Calculated properties

Mg<sub>2</sub>CdZn<sub>2</sub>Se<sub>5</sub> (Imm2, no. 44); G0W0 with spin-orbit coupling; calculated VBM–CBM gap 2.8 eV
LiTlLaTe<sub>4</sub> (P4/nmm, no. 129); HSE06 hybrid DFT; calculated VBM–CBM gap 0.0 eV
CaMg<sub>15</sub>C<sub>8</sub> (F-43m, no. 216); r2SCANh; calculated VBM–CBM gap 1.7 eV
ZnBe<sub>3</sub>Te<sub>4</sub> (I-42m, no. 121); HSE06 hybrid DFT; calculated VBM–CBM gap 2.7 eV
BaCu<sub>2</sub>O<sub>2</sub> (I4<sub>1</sub>/amd, no. 141); r2SCAN+rVV10; calculated VBM–CBM gap 1.6 eV
Na4TaN3 (Ibca); HSE06 hybrid DFT; calculated VBM–CBM gap 2.6 eV
Ca<sub>2</sub>FeTeO<sub>6</sub> (P2<sub>1</sub>/c, no. 14); r2SCAN+U; calculated VBM–CBM gap 1.9 eV
Cs2AuPS4 (Pbcm); an optimally tuned hybrid with spin-orbit coupling; calculated VBM–CBM gap 4.1 eV
Rb<sub>2</sub>Te<sub>5</sub> (C2/m, no. 12), start: r²SCAN; GW (G0W0 from r2SCAN); calculated VBM–CBM gap 0.9 eV
ilmenite FeTiO3 (R-3); HSE06 hybrid DFT; calculated VBM–CBM gap 2.3 eV
ammonium dihydrogen arsenate (NH<sub>6</sub>AsO<sub>4</sub>) (I-42d, no. 122); HSE06 hybrid DFT; calculated VBM–CBM gap 6.3 eV
HgCrO4 (Cmcm); HSE06 hybrid DFT; calculated VBM–CBM gap 2.7 eV